[r²SCAN+rVV10] NaLaLiInCl6 (R3, No. 146) (remark: doubtful: the cell and its end members may not have kept one structure): energy of mixing from NaLaIn2Cl6 and NaLaLi2Cl6 in the R3 structure = 32.78 meV/atom